Calculated properties

compound; symmetry; case; theory; remark; axial ⁹¹Zr hyperfine coupling b (A∥ = a + 2b) [MHz]
monoclinic ZrO₂; P2₁/c; Si–Cl defect pair (Si_Zr–Cl_O), charge 0, spin 1/2, on the O site with 3 Zr at a mean 2.09 Å, about C1 symmetry, nucleus: Zr with 6 O at 2.11 to 2.30 Å and 1 Cl at 2.54 Å, with the most spin; DD-PBE0 on HSE06 geometries; "hardly checked against measurements for such a metal; this charge is never the stable one; the orbital term is left out, and may be large; the isotropic part lacks core polarization"; -10.8